Computed values

[HSE06-D3(BJ) on r²SCAN+rVV10 geometries] parallel bilayer of BN in Ab Ab stacking, site letters run upward through the stack, cations lowercase and anions uppercase (remark: not checked against measurements; sensitive to the layer spacing, which this method didn't relax): energy relative to Ab Bc stacking = 22.11 meV per unit cell